6-atom Cu nanocluster on the Si(100)-(2×1) surface whose dimer atoms are each terminated by one H, adsorbed without reacting with the surface; PBEsol (remark: the same calculation in r2SCAN+rVV10 missed its lab check; rests on an intact structure that is metastable against reacting with the surface; the flat form isn't level); energy of the heaped or upright form less the flat-lying form: 0.44 eV